Calculated properties

HfSe₄Zr (space group P3̄m1), (0001) biaxial strain, ε = +2%; PBE+D3(BJ); strain perpendicular to the (0001) plane -0.816 %
S₂Sb₂SnTe₂ (space group R3m), (0001) biaxial strain, ε = +1.2%; rev-vdW-DF2; strain perpendicular to the (0001) plane -1.322 %
B₂Mn (space group P6/mmm), (0001) biaxial strain, ε = +0.75%; PBEsol; strain perpendicular to the (0001) plane -0.593 %
Mo₃S₅Se₃W (space group P3m1), (0001) biaxial strain, ε = +0.8%; PBE+D3(BJ); strain perpendicular to the (0001) plane -0.282 %
YBiIn2O6 (space group P-3m1), +4.5% biaxial strain in the (0001) plane; PBEsol; strain perpendicular to the (0001) plane -5.429 %
CuLiNa₂Se₂ (space group P6̄m2), (0001) biaxial strain, ε = -1%; PBEsol; strain perpendicular to the (0001) plane 0.996 %
CrS₄Ta (space group P6̄m2), (0001) biaxial strain, ε = +3%; rev-vdW-DF2; strain perpendicular to the (0001) plane -1.025 %
LiCd5O3F5 (space group R3m), -0.5% biaxial strain in the (0001) plane; PBEsol; strain perpendicular to the (0001) plane 0.566 %
CMoSZr (space group P6̄m2), (0001) biaxial strain, ε = +1%; PBEsol; strain perpendicular to the (0001) plane -0.827 %
PbSiC2 (space group P3m1), -1% biaxial strain in the (0001) plane; PBE; strain perpendicular to the (0001) plane 0.275 %
Al₃Cu₂ (space group P3̄m1), (0001) biaxial strain, ε = -0.8%; PBE; strain perpendicular to the (0001) plane 0.339 %
Bi₂CuLiS₆ (space group R3), (0001) biaxial strain, ε = +1.2%; PBEsol; strain perpendicular to the (0001) plane -1.444 %
WMoS4 (space group P-6m2), +1% biaxial strain in the (0001) plane; PBE+D3(BJ); strain perpendicular to the (0001) plane -0.321 %
K2ClBr (space group R-3m), -0.8% biaxial strain in the (0001) plane; PBE; strain perpendicular to the (0001) plane 0.764 %
HfZr (space group P-6m2), -1% biaxial strain in the (0001) plane; PBEsol; strain perpendicular to the (0001) plane 0.778 %
Cd₆S₅Te (space group P3m1), (0001) biaxial strain, ε = -2.25%; PBEsol; strain perpendicular to the (0001) plane 2.057 %
K₄P₂Zn (space group R3̄m), (0001) biaxial strain, ε = +1%; PBE; strain perpendicular to the (0001) plane -0.339 %
Ge3Sn (space group P-3m1), +1.6% biaxial strain in the (0001) plane; PBEsol; strain perpendicular to the (0001) plane -0.665 %
PbSi5N8 (space group R-3m), -1.5% biaxial strain in the (0001) plane; PBE; strain perpendicular to the (0001) plane 0.561 %
GeSi₂ (space group P3̄m1), (0001) biaxial strain, ε = +2%; PBEsol; strain perpendicular to the (0001) plane -0.789 %
Pb2Ge5Si5 (space group P3m1), +0.8% biaxial strain in the (0001) plane; r²SCAN; strain perpendicular to the (0001) plane -0.344 %
LuPtSn (space group P6̄2m), (0001) biaxial strain, ε = +1%; r²SCAN; strain perpendicular to the (0001) plane -1.233 %
GeS₅Se₅Sn₄ (space group P3m1), (0001) biaxial strain, ε = -3%; PBE+D3(BJ); strain perpendicular to the (0001) plane 2.809 %
Nb3AlC2 (space group P63/mmc), +1% biaxial strain in the (0001) plane; r²SCAN; strain perpendicular to the (0001) plane -0.719 %